Simulation summary

| compound | space group | case | functional | remark | result |
|---|---|---|---|---|---|
| ZrNb2Mn | P4/mmm | - | r2SCAN | - | mean atomic volume 17.3 Å^3/atom |
| ordered Mo1.5W1.5Ge | R32, rhombohedral | 1 + 1 superlattice | PET-MAD-S 1.6 (machine-learned potential) | - | enthalpy of formation 0.01 eV/atom |
| omega-molybdenum | - | - | r²SCAN+rVV10 | - | electronic density of states near the Fermi level (within about 0.4 eV) 1.122 states/eV per atom |
| Ca4Co3Ir3Pb2 | R-3m | 2 + 2 superlattice | PBEsol+DMFT | - | largest instantaneous d-shell magnetic moment 1.499 μB |
| TaWRu4In2 | P-3m1, trigonal | 3 + 3 superlattice | PET-OMat-S (machine-learned potential) | - | mean atomic volume 16.0 Å^3/atom |
| Y4CdPdAg2 | P4/nmm, tetragonal | 2 + 2 superlattice | r2SCAN | - | electronic density of states near the Fermi level (within about 0.4 eV) 0.655 states/eV per atom |
| cobalt monoboride | Pnma, orthorhombic | - | AM05 | doubtful: it includes the strain energy of another functional's geometry | enthalpy of formation -0.51 eV/atom |
| NiCu3 | I4/mmm, tetragonal | - | r2SCAN | - | ρ_calc 9.277 g/cm^3; mean NN distance 2.498 Å; lattice constant a 3.574 Å; lattice parameter c 13.97 Å; mean interatomic distance between nickel and its 12 nearest neighbouring atoms 2.508 Å |